We ran r2SCAN on monoclinic P21/c Hf$_{0.25}$Zr$_{0.75}$O$_{2}$ doped with 6.25% Si on the cation sites (fully relaxed, single Zr$_{23}$Hf$_{7}$Si$_{2}$O$_{64}$ SQS) (remark: not checked against measurements; a more distorted form of the stress-free polar phase is lower) and found that its energy relative to the polar orthorhombic Pca2_1 phase is -51.0 meV per formula unit.
We ran HSE06 on tin at the yttrium position in cubic Y$_{2}$O$_{3}$ (charge -2, spin 1/2, on the Y site with 6 O at a mean 2.28 Å, about C3 symmetry, nucleus: O with 3 Y at 2.16 to 2.26 Å, 2.84 Å from the atom with the most spin, mean of 3 alike) (remark: this charge is never the stable one) and found that its l = 1 component of the spin population in the atom's PAW sphere is 0.020 electrons.